Simulation summary

According to HSE06 on r2SCAN geometries, the perfect screw dislocation in InP (space group #216) (Burgers vector 1/2⟨110⟩, line along ⟨110⟩, core structure: glide set, reconstructed with a double period, dipole array with cores 20 Å apart) (remark: not checked against measurements) has a line energy (core and elastic parts) of 0.689 eV/Å.